Compound & Space group & Case & Theory & Result \\
\hline
MgNb$_2$Si$_2$ & P4/mbm & - & LDA (VWN) & near-Fermi-level density of states (DOS, window half-width ≈ 0.2 eV) 0.693 states/eV per atom \\
Ta$_5$Pd$_2$ & I4/mmm & - & LDA & near-Fermi-level density of states (DOS, window half-width ≈ 0.2 eV) 0.841 states/eV per atom \\
Zr$_2$AuAg & Cmmm & on the lattice of Zr2AuZn & HSE06 & near-Fermi-level density of states (DOS, window half-width ≈ 0.2 eV) 0.706 states/eV per atom; average Fermi velocity 6.476 10⁵ m/s \\
InCuSb$_2$ & P2/m & on the lattice of InAuSb2 & PBEsol & near-Fermi-level density of states (DOS, window half-width ≈ 0.2 eV) 0.501 states/eV per atom; Drude ħω_p (rms average over x, y and z) 6.404 eV; bulk resistivity × MFP, directional mean 11.27 10⁻¹⁶ Ω m² \\
Nb$_2$IrCo$_3$ & R$\bar{3}$m & - & MN12-L & near-Fermi-level density of states (DOS, window half-width ≈ 0.2 eV) 1.337 states/eV per atom \\
Al$_3$BP$_3$Sb & P3m1 & at 6 GPa & PBEsol & near-Fermi-level density of states (DOS, window half-width ≈ 0.2 eV) 0.165 states/eV per atom \\
Ta$_2$Ti$_3$C$_2$N$_3$ & P3m1 & on the lattice of Ta2Mo3C2N3 & r2SCAN & near-Fermi-level density of states (DOS, window half-width ≈ 0.2 eV) 0.469 states/eV per atom; spin polarization P close to the Fermi level 48.24 %; maximum atom-resolved spin moment 0.568 μ_B \\
hafnium indium carbide (Hf$_2$InC) & R3m & - & HSE03 & near-Fermi-level density of states (DOS, window half-width ≈ 0.2 eV) 0.198 states/eV per atom; average Fermi velocity 7.157 10⁵ m/s \\